amorphous silicon nitride with excess silicon and 13 at.% incorporated H (SiN:H, simulated as Si52N56H16), reaction Si-H + H2O → Si-OH + H2 of one molecule with one Si-H bond, at one 1.49 Å bond picked for a low transition state, with the attacked Si bonded to 1 H, 2 N and 1 Si, and the leaving H to 1 Si
functional: rev-vdW-DF2 on r2SCAN+rVV10 geometries
remark: the same calculation in r2SCAN+rVV10 missed its lab check on reaction energies; the glass is a bond-switching model
energy of reaction (referenced to the free gas and pristine glass, with the byproduct desorbed to the gas phase, negative when favorable): -1.14 eV